Calculated properties

[r²SCAN+rVV10] ThP2S6 (P42/m): calculated lowest direct bandgap including spin-orbit interaction = 2.98 eV